Task: estimate the r2SCAN result for monoclinic ThTa2O7 (space group C2/m, no. 12).
Answer: magnetization M 0.00 μB/atom

Q: What does r2SCAN give for In2TeSe (space group R3m)?
A: The magnetization M is 0.00 μB/atom.

Task: estimate the r2SCAN result for tetragonal ordered ScMg1.5Cd1.5 (space group P-4m2, no. 115).
Answer: magnetization M 0.00 μB/atom

Q: What does r2SCAN give for hexagonal Th2In (space group P63/mmc, no. 194) (remark: the magnetic order is undecided)?
A: The magnetization M is 0.14 μB/atom.

Q: What does r2SCAN+rVV10 give for orthorhombic BaCdSi (space group Imma, no. 74)?
A: The magnetization M is 0.00 μB/atom.

Task: estimate the r2SCAN result for monoclinic LaBN (space group C2/m, no. 12).
Answer: magnetization M 0.00 μB/atom

Task: estimate the r2SCAN result for rhombohedral La2Cd17 (space group R-3m, no. 166).
Answer: magnetization M 0.00 μB/atom

Task: estimate the r2SCAN+rVV10 result for monoclinic iridium ditelluride (space group C2/m, no. 12).
Answer: magnetization M 0.00 μB/atom

Q: What does r2SCAN give for trigonal Zr6Ti4Sb7 (space group P-31m, no. 162) (remark: the magnetic order is undecided)?
A: The magnetization M is 0.00 μB/atom.

Task: estimate the r2SCAN result for BaZr(AsO4)2 (space group C2/m).
Answer: magnetization M 0.00 μB/atom

Q: What does r2SCAN+rVV10 give for tetragonal Ba2ZrTiS6 (space group I4/m, no. 87)?
A: The magnetization M is 0.00 μB/atom.

Q: What does r2SCAN+rVV10 give for C15 YPt2?
A: The magnetization M is 0.00 μB/atom.

Q: What does r2SCAN give for LiMnN (space group R-3m)?
A: The magnetization M is 0.00 μB/atom.

Q: What does r2SCAN+rVV10 give for monoclinic LiAuAs2Te4 (space group C2/m, no. 12)?
A: The magnetization M is 0.00 μB/atom.

Q: What does r2SCAN give for Nb2SeS3 (space group P-3m1)?
A: The magnetization M is 0.00 μB/atom.

Task: estimate the rev-vdW-DF2 result for monoclinic ordered Sn0.5Ge0.5F2 (space group P21, no. 4).
Answer: magnetization M 0.00 μB/atom

Q: What does r2SCAN give for half-Heusler LiCdAs?
A: The magnetization M is 0.00 μB/atom.

Task: estimate the r2SCAN+rVV10 result for tetragonal CsAlGeS4 (space group I-4, no. 82).
Answer: magnetization M 0.00 μB/atom

Q: What does r2SCAN give for cubic Pd3Ga7 (space group Im-3m, no. 229)?
A: The magnetization M is 0.00 μB/atom.

Q: What does r2SCANh give for rhombohedral K2ZrAs2O6 (space group R-3m, no. 166)?
A: The magnetization M is 0.00 μB/atom.

Q: What does r2SCAN give for hexagonal CaLaSi4 (space group P6/mmm, no. 191)?
A: The magnetization M is 0.00 μB/atom.

Task: estimate the optB86b-vdW result for trigonal TlAgMgCl6 (space group P312, no. 149).
Answer: magnetization M 0.00 μB/atom

Task: estimate the r2SCAN result for orthorhombic KHoTi2O6 (space group Pmn21, no. 31) (remark: 4f moments left out).
Answer: magnetization M 0.00 μB/atom

Task: estimate the r2SCAN result for trigonal HgOs3O9 (space group P-3m1, no. 164).
Answer: magnetization M 0.00 μB/atom

Task: estimate the r2SCAN result for Si2O(PO4)2 (space group C2/m).
Answer: magnetization M 0.00 μB/atom

Task: estimate the r2SCAN+rVV10 result for orthorhombic NdAuAs2 (space group Cmme, no. 67) (remark: 4f moments left out).
Answer: magnetization M 0.00 μB/atom

Task: estimate the r2SCAN result for TiCu2 (space group Cmcm).
Answer: magnetization M 0.00 μB/atom

Task: estimate the r2SCAN+rVV10 result for orthorhombic Rb2O2·2H2O (space group Immm, no. 71).
Answer: magnetization M 0.00 μB/atom

Task: estimate the r2SCAN+rVV10 result for tetragonal TlCuI2 (space group I4/mcm, no. 140).
Answer: magnetization M 0.00 μB/atom

Task: estimate the r2SCAN result for orthorhombic Hf3CTe (space group Cmcm, no. 63).
Answer: magnetization M 0.00 μB/atom

Task: estimate the r2SCAN+rVV10 result for tetragonal copper indium telluride (space group I-42d, no. 122).
Answer: magnetization M 0.00 μB/atom

Task: estimate the PBE0 result for trigonal Li2Si3B2O10 (space group P3121, no. 152).
Answer: magnetization M 0.00 μB/atom